| formula | symmetry | system | theory | remark | result |
|---|---|---|---|---|---|
| alpha-Al2O3 | R-3c, No. 167 | nearest-neighbor Ga_Al–Si_Al pair, charge 0, spin 1/2, about C3 symmetry, nucleus: O with 4 Al at 1.82 to 2.02 Å, 4.17 Å from the atom with the most spin, mean of 3 alike | r2SCAN on HSE06 geometries | this charge is never the stable one; in a test radical the isotropic part was over 25% off the all-electron value | isotropic ¹⁷O hyperfine coupling a -10.2 MHz; axial ¹⁷O hyperfine coupling b (A∥ = a + 2b) -0.72 MHz |
| monoclinic HfO2 | P21/c, No. 14 | nearest-neighbor Sr_Hf–Ti_Hf pair, charge -1, spin 1/2, about C1 symmetry, nucleus: O with 3 Hf at 2.05 to 2.12 Å, 2.68 Å from the atom with the most spin | PBEsol on HSE06 geometries | this charge is never the stable one | isotropic ¹⁷O hyperfine coupling a -4.07 MHz; axial ¹⁷O hyperfine coupling b (A∥ = a + 2b) -5.69 MHz; net spin on the atom (in its Voronoi cell) 0.035 electrons |